Computed values

PBEsol ΔSCF on r2SCAN+rVV10 geometries gives a C atom (bonded to 3 H and Al; one of 2 alike) of intact adsorbed AlMe2Cl on bare monoclinic HfO2(001) (coverage 0.95 per nm²) (remark: its lab check passed, but had no case like this; the surface is metastable, as it has a lower form; a bond of the surface opens) a core-level C 1s binding energy (from the vacuum level of the adsorbate-free surface, calibrated to one measured line) of 288.46 eV.

HSE06 ΔSCF on r2SCAN+rVV10 geometries predicts that a C atom (in C8H18N2Ni; bonded to 3 H and C; C-C 1.52 Å; one of 4 alike) of the adsorbed product of the step Si-H* + Ni(iPr-amd)2 → Si-Ni(iPr-amd)* + HiPr-amd (iPr-amd = N,N'-diisopropylacetamidinato) on Si(100)-(2×1), with one H on each dimer atom (coverage 0.85 per nm²) (remark: its lab check passed, but had no case like this; the product may have lower forms) has a core-level C 1s binding energy (from the vacuum level of the adsorbate-free surface, calibrated to one measured line) of 289.55 eV.